At the r2SCAN+D4 level, Br_Se in t-Se (1 in every 27 substituted) (remark: doubtful: it includes the strain energy of another functional's geometry) shows a ΔE_sub of 0.70 eV.